| Formula | Space group | System | Functional | Remark | Result |
|---|---|---|---|---|---|
| SrMnGe | No. 129 | uniaxial [001] strain of -2% | DFT (PBEsol) | without LO-TO splitting | highest optical phonon frequency at Γ 279 cm-1 |
| SnSi2Ge4C | Pm | - | HSE06 hybrid DFT | - | formation energy per atom 0.36 eV per atom |
| chalcopyrite ZnSiN₂ | - | under biaxial strain of -1% in the (110) plane | LDA+U | - | calculated band gap E_g 3.31 eV |
| InAlS₃ | No. 161 | uniaxial strain ∥ [0001]: -4.5%, transverse dimensions constant | r2SCAN meta-GGA | - | ΔE vs. the undeformed cell 18.92 meV atom⁻¹; uniaxial stress (+ tensile, − compressive) -7.051 GPa |
| Zr2CO | P4/mmm | - | rev-vdW-DF2 | - | formation energy per atom -1.89 eV per atom |
| Mg₄ZnSe₅ | No. 166 | - | HSE06 hybrid DFT | - | calculated direct band gap 2.330 eV |
| CaCuMnGe2 | I-4m2 | - | HSE06 hybrid DFT | without LO-TO splitting | highest optical phonon frequency at Γ 240 cm-1 |
| ZrPtGe | No. 216 | external pressure of 1.5 GPa | r2SCAN meta-GGA | - | lattice constant a 6.151 Å; calculated density 10.24 g/cm3; ⟨d_NN⟩ 2.664 Å; d_min(Zr–first shell) 2.664 Å; distance from zirconium to the furthest atom in its first coordination sphere 2.664 Å; relative change in volume ΔV/V_0 -0.924 % |
| Pb₄SSe₃ | No. 166 | - | rev-vdW-DF2 | - | calculated direct band gap 0.235 eV |
| Nb₅TaIr₂ | No. 115 | - | r2SCAN meta-GGA | - | density of states within about 0.2 eV of the Fermi energy 0.533 states/eV per atom |
| BaMg₄Ga₂Pb | No. 123 | - | DFT (PBEsol) | - | elastic constant C33 69.46 GPa; elastic constant C44 32.00 GPa; ν (Hill average) 0.225; longitudinal wave velocity of the polycrystalline aggregate 4.019 km s⁻¹; transverse sound velocity v_t of the polycrystalline aggregate 2.394 km s⁻¹; elastic-constant Debye temperature T_D 267.6 K |
| GaAl₂P₂Sb | No. 119 | uniaxial [001] strain of -3.6% | DFT-LDA | - | calculated band gap E_g 0.80 eV |
| La3O4I | P4/mmm | - | PET-MAD-S 1.6 (machine-learned potential) | - | elastic constant C44 22.41 GPa; ν (Hill average) 0.270; longitudinal wave velocity of the polycrystalline aggregate 4.280 km s⁻¹; transverse sound velocity v_t of the polycrystalline aggregate 2.403 km s⁻¹; elastic-constant Debye temperature T_D 290.3 K |
| CaMg₂Ag₄ | No. 139 | - | r2SCAN meta-GGA | - | calculated density 6.083 g/cm3; ⟨d_NN⟩ 2.831 Å; lattice constant a 7.107 Å; c-axis lattice parameter 5.622 Å; mean distance d_avg of the 20 nearest atoms from the Ca site 3.513 Å |
| ZnHgIn₂F₁₀ | No. 2 | - | DFT (PBEsol) | - | volume 14.8 A^3/atom |
| D1a WNi₄ | - | uniaxial [100] strain of -1% | DFT (PBEsol) | - | softest optical mode frequency at q = 0 (negative if unstable) 182.2 cm-1 |
| AgAlS₂ | No. 156 | under biaxial strain of -1% in the (101̄0) plane | SCAN+rVV10 | - | ΔE vs. the undeformed cell 2.223 meV atom⁻¹; mean biaxial stress (tension positive) -1.721 GPa |
| CrWPt₈Pd₂ | No. 69 | - | MACE-MPA-0 (machine-learned potential) | - | volume 15.3 A^3/atom |
| InCu | Pmma | - | AM05 | - | density of states within about 0.2 eV of the Fermi energy 0.270 states/eV per atom; avg. Fermi velocity v_F 9.858 10⁵ m/s |
| Cs₂Au₆Se₃S | No. 8 | - | DFT (PBEsol) | - | softest optical mode frequency at q = 0 (negative if unstable) 18.00 cm-1; mean electronic dielectric constant ε_∞ 6.628; isotropically averaged refractive index n(λ → ∞) 2.575 |
| AgBi3Se6 | P-1 | - | DFT (PBEsol) | - | bulk modulus B_0 37 GPa |
| RbKAu₂C₄ | No. 139 | - | r2SCAN meta-GGA | - | static dielectric constant κ 7.9 |
| GaAlSTe₂ | No. 9 | - | r2SCAN meta-GGA | - | hole effective mass m_h* harmonically averaged over directions 0.511 m_0; max. Γ phonon freq. (computed cell) 463.7 cm-1 |
| Lu₄Te₃S₃ | No. 6 | - | DFT (PBEsol) | - | formation energy per atom -1.61 eV per atom |